First-principles data

compound, case, functional, remark, d(Al–N) between the attacked and leaving atoms [Å], Al···Cl separation of the attacked centre and the guest molecule's Cl [Å], separation between the incoming molecule's Cl and the transferred H [Å], distance d(N–H) between the leaving and transferred atoms [Å]
a-AlN, "reaction Al-N + HCl → Al-Cl + H-N of one molecule with one Al-N bond, at one 1.92 Å bond picked as typical, with the attacked Al bonded to 4 N, and the leaving N to 4 Al at angles of 102°, 106° and 124° to the bond, in the product", r²SCAN+rVV10, a learned potential made the glass; other bonds change too; the molecule falls apart with no barrier, 2.78, 2.22, 2.61, 1.01